Formula	Space group	Method	V/N [Å^3/atom]
SrGe2Br5Cl	Cm	PET-OMAD-S (machine-learned potential)	32.3
As2In3	P-3m1, No. 164	HSE06	26.5